r2SCAN meta-GGA run on Ni3Si [Pm-3m], I trapped at a vacancy of Si, I coordinated by 12 Ni finished: Bader charge of I = 0.03 e, Bader volume of I = 16.6 Å³